a C vacancy near the interface of nitrided SiO2 on the polar faces of 4H-SiC, 5.8 Å into the 4H-SiC from interface 2, the C face, (000-1), of 4H-SiC against nitrided SiO2, at a site bonded to 4 Si / HSE06 (remark: one site in one model) / net spin moment, q = -1: 1 μ_B / shortest Si-Si distance across the vacancy in charge state -1: 2.54 Å / maximum Hirshfeld spin moment on a single atom (Si), charge state -1: 0.22 μ_B